Calculated properties

CaGaN (110) in P4/nmm | DFT (r2SCAN) | γ_surf 0.6 J/m2
Cd2SbI in I-42d | r2SCAN+rVV10 | G 8 GPa | Young's modulus 22 GPa
V7Hg2 in I4/mmm | DFT (r2SCAN) | E_f 0.1 eV atom⁻¹
PdCrO4 in Pmn21 | DFT (r2SCAN) (remark: the magnetic order is undecided) | net spin moment 0.0 μB per atom